r²SCAN+rVV10 run on HfSiO4 (I4_1md) (remark: doubtful: the cell and its end members may not have kept one structure) finished: formation energy referenced to the P42/mnm phases of HfO2 and SiO2 = 180.8 meV per atom